First-principles data

1. SrPt3Sn2 [P6/mmm]: rSCAN density of states within about 0.2 eV of the Fermi level 0.644 states/eV per atom
2. cubic ordered W3Ge0.5Si0.5 [Pm-3, #200]: r2SCAN density 16.60 g/cm³, mean distance to the nearest neighbour 2.532 Å, lattice constant a 4.938 Å, mean distance from the Ge site to its 12 nearest neighbours 2.763 Å
3. tetragonal Ca4PbTe5 [I4/mmm, #139]: r2SCAN lowest optical phonon at the zone centre (negative if imaginary) 29.16 cm⁻¹, mean electronic relative permittivity 8.348, long-wavelength refractive index (mean over directions) 2.889
4. hexagonal ordered Sc2In0.5Al0.5 [P-6m2, #187], [0001]–[1-100] shear strain: +4.5%: r2SCAN density of states within about 0.2 eV of the Fermi level 1.259 states/eV per atom, energy relative to the unstrained cell 6.934 meV/atom, shear stress 2.228 GPa
5. hexagonal Ta4GaInC2 [P-6m2, #187]: PBEsol bulk modulus 201 GPa
6. hexagonal InYAl [P63/mmc, #194]: HSEsol+SOC volume 22 Å³/atom
7. orthorhombic MgZn3O2S2 [Pmm2, #25]: SevenNet-0 (machine-learned potential) (remark: doubtful: the cell and its end members may not have kept one structure) energy of mixing from Mg2OS and Zn2OS in the Pmmn structure -40.50 meV/atom
8. BaO [F-43m]: r2SCAN volume 26 Å³/atom